Calculated properties

VMn2NiP2 [#26] was studied in DFT-r2SCAN, where its second-order elastic constant C11 equals 209 GPa, its second-order elastic constant C12 equals 80.5 GPa, its second-order elastic constant C13 equals 76.3 GPa, its second-order elastic constant C22 equals 236 GPa, its second-order elastic constant C23 equals 43.3 GPa and its second-order elastic constant C33 equals 217 GPa.

Within DFT-r2SCAN, CuZn5 [#8] is found to have a second-order elastic constant C44 of 56.8 GPa, a second-order elastic constant C55 of 62.0 GPa, a second-order elastic constant C66 of 65.9 GPa, a second-order elastic constant C15 of -4.7 GPa, a second-order elastic constant C25 of -1.2 GPa and a second-order elastic constant C35 of -13.2 GPa.

K3Yb(SO4)3 [#9] was studied in DFT-r2SCAN, where its second-order elastic constant C11 equals 44.9 GPa, its second-order elastic constant C12 equals 20.0 GPa, its second-order elastic constant C13 equals 24.6 GPa, its second-order elastic constant C22 equals 62.3 GPa, its second-order elastic constant C23 equals 29.6 GPa and its second-order elastic constant C33 equals 63.6 GPa.

Sr2BiAs2 [P4/mbm] was studied in r2SCAN+rVV10, where its second-order elastic constant C11 equals 76.1 GPa, its second-order elastic constant C12 equals 45.9 GPa, its second-order elastic constant C13 equals 27.7 GPa, its second-order elastic constant C33 equals 84.9 GPa, its second-order elastic constant C44 equals 23.4 GPa and its second-order elastic constant C66 equals 35.2 GPa.

YIrZn [#63] was studied in DFT-r2SCAN, where its second-order elastic constant C11 equals 200 GPa, its second-order elastic constant C12 equals 103 GPa, its second-order elastic constant C13 equals 110 GPa, its second-order elastic constant C22 equals 184 GPa, its second-order elastic constant C23 equals 85.1 GPa and its second-order elastic constant C33 equals 166 GPa.

Within DFT-r2SCAN, Mn5C2 [#15] is found to have a second-order elastic constant C11 of 226 GPa, a second-order elastic constant C12 of 73.8 GPa, a second-order elastic constant C13 of 71.3 GPa, a second-order elastic constant C22 of 269 GPa, a second-order elastic constant C23 of 79.3 GPa and a second-order elastic constant C33 of 320 GPa.

Within r2SCAN+rVV10, ZnMnCr4Te8 [F-43m] is found to have a second-order elastic constant C11 of 85.8 GPa, a second-order elastic constant C12 of 45.9 GPa and a second-order elastic constant C44 of 30.6 GPa.

Within DFT-r2SCAN, τ-phase U2Co21B6 is found to have a second-order elastic constant C11 of 352 GPa, a second-order elastic constant C12 of 177 GPa and a second-order elastic constant C44 of 87.9 GPa.

C4H6ClN3Zn [#14] was studied in r2SCAN+rVV10, where its second-order elastic constant C46 equals -8.0 GPa.

C34H28CaN2O8P2 [C2] was studied in r2SCAN+rVV10, where its second-order elastic constant C11 equals 16.2 GPa, its second-order elastic constant C12 equals 9.8 GPa, its second-order elastic constant C13 equals 12.9 GPa, its second-order elastic constant C22 equals 24.0 GPa, its second-order elastic constant C23 equals 8.1 GPa and its second-order elastic constant C33 equals 49.1 GPa.

La2AsS [#123] was studied in r2SCAN+rVV10, where its second-order elastic constant C11 equals 136 GPa, its second-order elastic constant C12 equals 75.8 GPa, its second-order elastic constant C13 equals 24.0 GPa, its second-order elastic constant C33 equals 194 GPa, its second-order elastic constant C44 equals 30.1 GPa and its second-order elastic constant C66 equals 82.0 GPa.

Within DFT-r2SCAN, monazite-type CaSeO4 [P21/c] is found to have a second-order elastic constant C46 of -3.6 GPa.

Within DFT-r2SCAN, Li6CuB4O10 [#2] is found to have a second-order elastic constant C24 of -19.3 GPa, a second-order elastic constant C25 of 6.1 GPa, a second-order elastic constant C26 of -32.8 GPa, a second-order elastic constant C34 of 20.1 GPa, a second-order elastic constant C35 of -24.2 GPa and a second-order elastic constant C36 of -8.6 GPa.

Mg4In3Ga2 [#12] was studied in DFT-r2SCAN, where its second-order elastic constant C44 equals 12.1 GPa, its second-order elastic constant C55 equals 28.6 GPa, its second-order elastic constant C66 equals 14.0 GPa, its second-order elastic constant C15 equals -4.6 GPa, its second-order elastic constant C25 equals 4.3 GPa and its second-order elastic constant C35 equals 10.6 GPa.

Within DFT-r2SCAN, Sc3Rh4Si4 [#71] is found to have a second-order elastic constant C44 of 64.4 GPa, a second-order elastic constant C55 of 84.4 GPa and a second-order elastic constant C66 of 96.1 GPa.

Chevrel-phase NdMo6Se8 was studied in DFT-r2SCAN, where its second-order elastic constant C15 equals -0.4 GPa.